| crystal | system | functional | remark | log10(r/s⁻¹) for barrier crossing per vacant site from the gas at 1 Torr and 25 °C | log10(r/s⁻¹) for barrier crossing per vacant site from the gas at 1 Torr and 250 °C | log10(r/s⁻¹) for barrier crossing per vacant site from the gas at 1 Torr and 600 °C | base-10 logarithm of the first-order rate constant in s⁻¹ for reaction of the adsorbed reactant at 25 °C | base-10 logarithm of the first-order rate constant in s⁻¹ for reaction of the adsorbed reactant at 250 °C | base-10 logarithm of the first-order rate constant in s⁻¹ for reaction of the adsorbed reactant at 600 °C |
|---|---|---|---|---|---|---|---|---|---|
| α-quartz SiO2(10-10) with 7.6 vicinal silanols per nm² | etch step (*O)2Si(OH)2 + H2O(g) → (*O)Si(OH)3 + *OH (H2O breaking the Si-O back bond; once the site has reacted with 1 H2O), 1.31 nm² cell | transition-state theory on HSE06-D3(BJ)//r2SCAN+rVV10 with a ωB97M-V cluster correction | r2SCAN+rVV10 missed its lab check on barriers; a higher saddle may lie on the way | -18.7 | -10.0 | -5.3 | -17.4 | -4.7 | 2.0 |